First-principles data

Within AFQMC on cohesion (with the RPA's size correction), tetragonal SnMg2SiP4 (space group I-4) is found to have an auxiliary-field QMC cohesive energy E_coh of 3.64 eV atom⁻¹ and a relative correlation contribution to the cohesive energy of 44.4 %.
a monoclinic Be2ZnTe3(010) slab (space group Cc) was studied in r2SCAN, where its ionization potential (IP) equals 5.4 eV.
tetragonal ZnMg2N2 (space group I4/mmm) was studied in r2SCAN, where its bulk modulus K equals 121 GPa.
cubic Zn2V3N (space group P4132) was studied in r2SCAN, where its average volume per atom equals 12 Å³/atom.
Cr5B2P (space group I4/mcm) was studied in r2SCAN, where its E_form equals -0.4 eV atom⁻¹.
Within r2SCAN, RbYTe2 (space group P63/mmc) is found to have a bulk modulus K of 30 GPa.
Within r2SCAN, the (101) surface of Cu2TeS (space group P-4m2) is found to have a surface energy σ of 0.4 J/m^2.
Within r2SCAN, half-Heusler PdZrGe is found to have an average volume per atom of 19 Å³/atom.
Within r²SCAN+rVV10, Cd3BeTe4 (space group I-42m) is found to have a bulk modulus K of 47 GPa.
a cubic Zn3PdSc4(321) slab (space group Im-3m) was studied in r2SCAN, where its surface energy σ equals 1.5 J/m^2.
Within r2SCAN, orthorhombic GaKH4 (space group Pnma) is found to have a calculated energy band gap of 5.6 eV.
rocksalt KH was studied in r2SCAN, where its E_form equals -0.3 eV atom⁻¹. In experiments on it, the formation enthalpy is -14.5 kcal/mol, or -0.314 eV/atom (rock-salt, 298 K).
Within r²SCAN+rVV10, rhombohedral Al3Se (space group R-3m) is found to have an elastic shear modulus of 35 GPa and a Young's modulus E of 89 GPa.
Within r2SCAN, monoclinic HgAg2GeTeSe3 (space group Cm) is found to have a crystal density of 6.37 g/cm3, an energy relative to competing phases of 25 meV per atom and an atomization energy per atom of 2.70 eV atom⁻¹.
NaCl-type BiY was studied in r²SCAN+D4, where its average volume per atom equals 31 Å³/atom.
Within HSE06, NaAsTe2 (space group C2/c) is found to have a calculated smallest direct gap of 1.19 eV.